Compound; Functional; Remark; Work of separation W_sep [J/m^2]
fcc Au (110) on top of rhombohedral KPrTe2 (10-14); r²SCAN+rVV10; this method failed a lab check: work of separation; 1.06
P-3m1 Ta2C(01-11) on C2/c Nb2O5(100); r²SCAN+rVV10; this method failed a lab check: work of separation; 2.61